formula, symmetry, system, theory, remark, result, measured
(001)-oriented monoclinic Pt₅P₂ surface, "C2/c, no. 15", 11.0 Å film, DFT (r2SCAN), -, D(E) averaged from about 0.2 eV below to about 0.2 eV above E_F 0.448 states/eV per atom, -
cubic Zn₃PbS₄, "Pm3̄m, no. 221", -, DFT-PBEsol, -, Debye characteristic temperature from elastic data 332.6 K, -
cubic TiTaFeCo, "F4̄3m, no. 216", "neutral Ta_{Fe}, 32-atom cell", r2SCAN+rVV10, doubtful, net spin magnetisation per cell 12.74 Bohr magnetons, -
monoclinic Ag₂Se₃STa₂O₁₄, "Pm, no. 6", -, rev-vdW-DF2, -, formation energy -1.52 eV atom⁻¹, -
hexagonal TiMo₃Te₈, "P6̄m2, no. 187", "neutral V_{Te} (site 1 of 4), 36-atom cell", rVV10, -, D(E) averaged from about 0.4 eV below to about 0.4 eV above E_F 0.430 states/eV per atom, -
trigonal Hf₄S₄SeTe₃, "P3m1, no. 156", "Br_{S} (site 2 of 4), 1 in 12", rVV10, -, substitution energy E_sub 0.30 eV, -
cubic ErTl, "Pm3̄m, no. 221", -, PBEsol+U, -, total magnetic moment per atom 1.59 μB per atom, -
monoclinic Sc₂Bi₃SbTe₉, "Cm, no. 8", "Zr_{Bi} (site 1 of 3), 16.7% Zr", HSE06+D3(BJ), -, theoretical energy gap between occupied and unoccupied states 0.760 eV; net spin magnetisation per cell 1 Bohr magnetons; largest single-site spin moment (m_max) 0.608 Bohr magnetons, -
GaAl3Sb4, Cc, "neutral Al vacancy (site 3 of 3), 32-atom cell, from the pure elements", vdW-DF-cx, doubtful: it includes the strain energy of another functional's geometry, defect formation enthalpy ΔH_f 2.42 eV, -
ThCr2Si2-type BaRh2As2, I4/mmm, "(101) surface, 3.8 Å film", DFT (r2SCAN), -, E_surf 1.00 J/m^2, -
Na2MgZrSe4, P2/m, -, DFT (r2SCAN), -, theoretical largest energy gap near the Fermi level 1.026 eV; theoretical energy gap between occupied and unoccupied states 1.026 eV, -
orthorhombic Ir₄RhCu₂, "Immm, no. 71", -, PET-OMAD-S (machine-learned potential), -, Debye characteristic temperature from elastic data 388.4 K, -
(100)-oriented tetragonal Sn₂HgBi₂ surface, "P4/mbm, no. 127", 8.6 Å film, DFT (r2SCAN), doubtful, WF 4.20 eV, -
rhombohedral HfZr₃Se₈, "R3̄m, no. 166", "atomically thin sheet, 2 layers", GAM, -, electron band mass 0.36 m_e, -
tetragonal Ca₄Mg, "P4̄2₁c, no. 114", -, SevenNet-l3i5 (machine-learned potential), -, cell volume per atom 39.8 Å³ per atom, -
Mg2Ru2P, P4/mbm, -, hybrid DFT (HSE06), -, theoretical VBM–CBM gap 0.00 eV, -
tetragonal Ca₂Ni₄AlSi₃, "P4̄m2, no. 115", "neutral Si_{Ni} (site 1 of 3), 30-atom cell, from the pure elements", SevenNet-0 (machine-learned potential), -, defect formation enthalpy ΔH_f 0.56 eV, -
(001)-oriented orthorhombic YAgSe₂ surface, "P2₁2₁2₁, no. 19", 6.8 Å film, hybrid DFT (HSE06), -, theoretical lowest direct bandgap 3.353 eV, -
monoclinic W₃SeS₄Te, "Cm, no. 8", -, PET-OMat-S+D3(BJ) (machine-learned potential), -, Voigt–Reuss–Hill shear modulus 34.64 GPa; aggregate Young's modulus Y (VRH) 85.99 GPa; highest Gamma-point phonon wavenumber of the calculated cell 410.1 cm⁻¹; mixing enthalpy with respect to Cm W₃S₅Te and Cm W₃Se₅Te -2.587 meV atom⁻¹; Voigt-Reuss-Hill Poisson ratio ν_VRH 0.241, -
cubic In₂Ge₂O₇, -, "Si_{Ge}, 1 in 8", r2SCAN+rVV10, -, theoretical largest energy gap near the Fermi level 2.095 eV; theoretical energy gap between occupied and unoccupied states 2.095 eV, undoped In2Ge2O7 (C2/m): band gap = 4.43 eV
monoclinic Pb₆Sn₂Se₂AsTe₅, "Cm, no. 8", far pair, DFT (r2SCAN), doubtful, E(pair) − E(isolated defects) -0.147 eV, -
(100)-oriented monoclinic In₃P₂As surface, "C2, no. 5", 6.3 Å film, r2SCAN+D3(BJ), -, EA 4.42 eV, -
(0001)-oriented rhombohedral V₃N₂ surface, "R3̄c, no. 167", 9.4 Å film, OFR2, -, WF 5.07 eV, -
CrRh6Sn, P4/mmm, -, DFT (r2SCAN), -, unit-cell parameter a 3.847 Å; c-axis length 7.712 Å, -
Ag2CuSnSe4, I-4, "(100) surface, 11.7 Å film", DFT-PBEsol, -, E_surf 0.49 J/m^2, -
hexagonal VSe₂, "P6̄m2, no. 187", "atomically thin sheet, 2 layers", DFT (LDA), -, total magnetic moment per atom 0.26 μB per atom, -
ThPbI6, P-31c, "Se substituting for I, 1 in 24", N12, -, theoretical largest energy gap near the Fermi level 1.737 eV; theoretical energy gap between occupied and unoccupied states 0.432 eV, -
tetragonal Ti₂MnIr₂CuGa₂, "P4̄m2, no. 115", "Sn_{Ga}, 1 in 8", DFT (r2SCAN), -, D(E) averaged from about 0.4 eV below to about 0.4 eV above E_F 0.329 states/eV per atom, -
orthorhombic GdTe₃, "Cmcm, no. 63", "atomically thin sheet, 1 layer", HSE03, -, theoretical VBM–CBM gap 0.00 eV, -
NiAs-type CoS, P63/mmc, "(10-10) surface, 14.3 Å film", MS-PBEl, -, WF 5.08 eV, "CoS (P63/mmc): work function = 4.21 eV (powder, UPS)"
Na2CaZn2O4, C2/m, "neutral Zn interstitial, 27-atom cell", DFT (r2SCAN), -, maximum host-atom displacement 1.055 Å, -
orthorhombic Nb₄Pd₈TlInGa₂, "Fmmm, no. 69", -, DFT (r2SCAN), -, cell volume per atom 16.2 Å³ per atom, -